Computed values

m-hafnia, carbon-lithium pair (C_O–Li_i), charge-state-specific ground-state geometry
functional: DFT-HSE06
remark: not checked against measurements
relaxation volume (charge -1, Fermi level at the valence band top): 8.9 Å³
relaxation volume (charge -1, Fermi level at the conduction band bottom): 8.9 Å³
slope of the formation energy with tensile biaxial strain in the (001) plane (charge -1, Fermi level at the valence band top): -166 meV/%
slope of the formation energy with tensile strain under uniaxial stress along [100] (charge -1, Fermi level at the valence band top): -129 meV/%

wurtzite AlN in P63mc, Ge on Al's site next to interstitial N, in its lowest form at each charge
functional: DFT-r2SCAN
remark: not checked against measurements
relaxation volume (charge -2, Fermi level at the valence band top): 14.3 Å³
relaxation volume (charge -2, Fermi level at the conduction band bottom): 0.8 Å³
slope of the formation energy with tensile biaxial strain in the (001) plane (charge -2, Fermi level at the valence band top): -390 meV/%
slope of the formation energy with tensile strain under uniaxial stress along [100] (charge -2, Fermi level at the valence band top, minimum over orientations): -172 meV/%
slope of the formation energy with tensile strain under uniaxial stress along [100] (charge -2, Fermi level at the valence band top, maximum over orientations): -73 meV/%

zinc-blende aluminum arsenide, phosphorus in an interstitial position (P_i), in the energetically most favorable arrangement on its migration route
functional: DFT-PBEsol
remark: a rival form or path lies close; not checked against measurements
relaxation volume (charge +1, Fermi level at the valence band top): 19.7 Å³
relaxation volume (charge +1, Fermi level at the conduction band bottom): 16.0 Å³

hexagonal La2O3 in P-3m1, vacancy of La next to interstitial H, in its lowest form at each charge
functional: DFT-r2SCAN
remark: the pair may not be bound; not checked against measurements
relaxation volume (charge -4, Fermi level at the valence band top): 16.1 Å³
relaxation volume (charge -4, Fermi level at the conduction band bottom): 15.0 Å³
slope of the formation energy with tensile biaxial strain in the (001) plane (charge -4, Fermi level at the valence band top): -341 meV/%
slope of the formation energy with tensile strain under uniaxial stress along [100] (charge -4, Fermi level at the valence band top, minimum over orientations): -68 meV/%
slope of the formation energy with tensile strain under uniaxial stress along [100] (charge -4, Fermi level at the valence band top, maximum over orientations): -60 meV/%